r²SCAN+rVV10 run on trigonal Ga1 H1 Ra1 Sn1 (space group P3m1) finished: electron DOS mass m_de = 0.062 m0, effective density of states in the conduction band at 300 K = 3.9e+17 cm⁻³, gap to the next-higher conduction band = 1.48 eV, effective mass of a hole (m*_h) = 0.22 m0, hole density-of-states effective mass = 0.48 m0, valence-band effective DOS at 300 K = 8.3e+18 cm⁻³
r2SCAN run on monoclinic lithium yttrium tetraphosphate (space group C2/c) finished: shear modulus G = 37.5 GPa, tensile modulus = 93.2 GPa, Poisson's ratio ν = 0.24, crystallographic density D_x = 3.09 g/cc, bulk modulus (K) = 58.8 GPa, A_U = 0.62; vs lab value: density 3.106 g/cm³ (single crystal, 298 K, single-crystal X-ray diffraction)